Simulation summary

Calculations on an O vacancy with added N (charge +1; 0.3 Å into the amorphous InGaZnO4 from the interface; nearest its centre are N at 0.0 Å, O at 1.5 Å and Si at 1.8 Å) in a stack of amorphous SiO2 on amorphous InGaZnO4 with PBEsol on HSE06 geometries (remark: atoms' shifts narrowly missed their lab check; one small model of the interface; includes a wider rearrangement of the stack) yield an initial-state contribution to the defect-induced O 1s binding-energy shift ΔEB of an individual atom 3.4 Å from the defect center (algebraically lower of 2 distinct shifts at that distance) of -0.01 eV, a defect-induced initial-state O 1s binding-energy shift for one atom 3.4 Å from the defect center (higher-valued of 2 site types at that distance) of 0.31 eV and an initial-state shift in the 2p binding energy of one silicon atom caused by the defect centered 3.5 Å away of 0.30 eV.

Calculations on an O vacancy (charge 0; 2.9 Å into the amorphous HfO2 from the SiO2/HfO2 interface nearest the channel's upper face; nearest its centre are Hf at 2.1 Å, Hf at 2.1 Å and Hf at 2.2 Å) in a stack of HfO2/SiO2 on Si(110) with PBEsol on HSE06 geometries (remark: atoms' shifts narrowly missed their lab check; one small model of the interface) yield a defect-induced O 1s XPS binding energy shift in the initial-state approximation, averaged over the 2 atoms forming the higher-valued of 2 sets located 2.6 Å from the center of the defect of 0.04 eV, an initial-state shift in the 1s binding energy of one oxygen atom caused by the defect centered 2.7 Å away of 0.08 eV, an initial-state shift in the 1s binding energy of one oxygen atom caused by the defect centered 2.8 Å away of 0.13 eV, an initial-state shift in the 1s binding energy of one oxygen atom caused by the defect centered 2.9 Å away of 0.08 eV, an initial-state contribution to the defect-induced O 1s binding-energy shift ΔEB of an individual atom 3.4 Å from the defect center (algebraically lower of 2 distinct shifts at that distance) of -0.11 eV and a defect-induced initial-state O 1s binding-energy shift for one atom 3.4 Å from the defect center (higher-valued of 2 site types at that distance) of -0.01 eV.

With PBEsol on HSE06 geometries, we obtain for an O vacancy (charge 0; 0.3 Å into the amorphous Hf0.5Zr0.5O2 from the interface; nearest its centre are Si at 1.4 Å, Zr at 2.0 Å and O at 2.5 Å) in a stack of a-Hf₀.₅Zr₀.₅O₂/a-SiO₂ stack (remark: atoms' shifts narrowly missed their lab check; one small model of the interface) an initial-state shift in the 1s binding energy of one oxygen atom caused by the defect centered 3.4 Å away of 0.03 eV, an initial-state contribution to the defect-induced O 1s binding-energy shift ΔEB of an individual atom 3.5 Å from the defect center (algebraically lower of 2 distinct shifts at that distance) of -0.18 eV, a defect-induced initial-state O 1s binding-energy shift for one atom 3.5 Å from the defect center (higher-valued of 2 site types at that distance) of -0.03 eV, an initial-state shift in the 3d binding energy of one zirconium atom caused by the defect centered 3.5 Å away of -0.08 eV and an initial-state shift in the 2p binding energy of one silicon atom caused by the defect centered 3.7 Å away of -0.23 eV.

Calculations on an O vacancy with added 2 F (charge 0; 0.3 Å into the amorphous HfO2 from the interface; nearest its centre are F at 0.9 Å, F at 1.6 Å and In at 2.3 Å) in a stack of a-HfO₂/a-InGa₃Zn₂O₈ stack with PBEsol on HSE06 geometries (remark: atoms' shifts narrowly missed their lab check; one small model of the interface) yield an initial-state shift in the 1s binding energy of one oxygen atom caused by the defect centered 2.9 Å away of -0.03 eV, an initial-state shift in the 4f binding energy of one hafnium atom caused by the defect centered 2.9 Å away of -0.08 eV, an initial-state O 1s BE shift due to the defect for the atom with the 3rd highest of 3 distinct values 3.0 Å from its center of -0.26 eV, an initial-state O 1s core-level shift (CLS) in binding energy due to the defect for a single atom at 3.0 Å from its centre (2nd highest in value of 3 inequivalent sites there) of -0.04 eV, an initial-state O 1s core-electron binding energy shift (ΔCEBE) induced by the defect on one atom lying 3.0 Å from its centre, the highest in value of 3 classes at that radius of 0.13 eV and an initial-state shift in the 1s binding energy of one oxygen atom caused by the defect centered 3.3 Å away of -0.54 eV.

With PBEsol on HSE06 geometries, we obtain for an O vacancy with added 2 H (charge +4; 5.3 Å into the amorphous HfO2 from the interface; nearest its centre are O at 2.0 Å, Hf at 2.2 Å and H at 2.3 Å) in a stack of amorphous HfO2 on amorphous InGaZnO4 (remark: atoms' shifts narrowly missed their lab check; one small model of the interface; includes a wider rearrangement of the stack; the passivant doesn't stay bonded at the defect) an initial-state shift in the 1s binding energy of one oxygen atom caused by the defect centered 2.7 Å away of 0.40 eV, an initial-state shift in the 1s binding energy of one oxygen atom caused by the defect centered 2.8 Å away of 0.41 eV, an initial-state shift in the 1s binding energy of one oxygen atom caused by the defect centered 2.9 Å away of 0.35 eV, an initial-state shift in the 1s binding energy of one oxygen atom caused by the defect centered 3.2 Å away of 0.91 eV, an initial-state contribution to the defect-induced Hf 4f binding-energy shift ΔEB of an individual atom 3.2 Å from the defect center (algebraically lower of 2 distinct shifts at that distance) of 0.11 eV and a defect-induced initial-state Hf 4f binding-energy shift for one atom 3.2 Å from the defect center (higher-valued of 2 site types at that distance) of 0.54 eV.

With PBEsol on HSE06 geometries, we obtain for interstitial H (charge +1; 1.7 Å into the amorphous SiO2 from the interface; nearest its centre are H at 0.0 Å, O at 1.0 Å and O at 1.8 Å) in a stack of monoclinic HfO₂(001) slab supported on non-crystalline SiO₂ (remark: atoms' shifts narrowly missed their lab check; one small model of the interface) an initial-state shift in the 1s binding energy of one oxygen atom caused by the defect centered 2.7 Å away of 0.69 eV, an initial-state shift in the 2p binding energy of one silicon atom caused by the defect centered 2.8 Å away of 0.31 eV, an initial-state shift in the 4f binding energy of one hafnium atom caused by the defect centered 2.9 Å away of 0.52 eV, a defect-induced initial-state O 1s binding-energy shift averaged over 2 atoms 3.0 Å from the defect center (lower-valued of 2 site types at that distance) of 0.38 eV, a defect-induced initial-state O 1s binding-energy shift for one atom 3.0 Å from the defect center (higher-valued of 2 site types at that distance) of 0.46 eV and an initial-state contribution to the defect-induced O 1s binding-energy shift ΔEB, averaged over 2 atoms at a distance of 3.1 Å from the defect center of 0.53 eV.

With PBEsol on HSE06 geometries, we obtain for a Si dangling bond (backed by two O and one Si) with As in place of the Si (charge 0; 1.5 Å into the amorphous SiO2 from the interface; nearest its centre are As at 0.0 Å, O at 1.8 Å and O at 1.8 Å) in a stack of SiO₂ on (110) silicon (remark: atoms' shifts narrowly missed their lab check; one small model of the interface) an initial-state shift in the 1s binding energy of one oxygen atom caused by the defect centered 3.6 Å away of 0.05 eV, an initial-state shift in the 2p binding energy of one silicon atom caused by the defect centered 3.6 Å away of 0.01 eV, an initial-state shift in the 1s binding energy of one oxygen atom caused by the defect centered 3.8 Å away of -0.01 eV, an initial-state contribution to the defect-induced O 1s binding-energy shift ΔEB, averaged over 2 atoms at a distance of 3.9 Å from the defect center of -0.01 eV, an initial-state contribution to the defect-induced O 1s binding-energy shift ΔEB, averaged over 2 atoms at a distance of 4.0 Å from the defect center of 0.00 eV and an initial-state shift in the 2p binding energy of one silicon atom caused by the defect centered 4.0 Å away of 0.02 eV.

Calculations on Sn on Zn's site with added H (charge +1; 6.2 Å into the amorphous InGaZn4O7 from the interface; nearest its centre are O at 1.4 Å, O at 1.6 Å and H at 1.7 Å) in a stack of a-Al₂O₃/a-InGaZn₄O₇ stack with PBEsol on HSE06 geometries (remark: atoms' shifts narrowly missed their lab check; one small model of the interface; includes a wider rearrangement of the stack) yield an initial-state shift in the 1s binding energy of one oxygen atom caused by the defect centered 2.9 Å away of 0.05 eV, an initial-state contribution to the defect-induced O 1s binding-energy shift ΔEB of an individual atom 3.1 Å from the defect center (algebraically lower of 2 distinct shifts at that distance) of 0.13 eV, a defect-induced initial-state O 1s binding-energy shift for one atom 3.1 Å from the defect center (higher-valued of 2 site types at that distance) of 0.41 eV, an initial-state shift in the 2p binding energy of one zinc atom caused by the defect centered 3.1 Å away of 0.60 eV, an initial-state shift in the 1s binding energy of one oxygen atom caused by the defect centered 3.2 Å away of 0.44 eV and an initial-state shift in the 2p binding energy of one zinc atom caused by the defect centered 3.3 Å away of 0.50 eV.